Calculated properties

rubidium fluoroberyllate in #62 by r²SCAN -> valence-band Fröhlich constant 26.3
Mg₂ZnO₃ in #36 by r²SCAN -> valence-band Fröhlich constant 4.09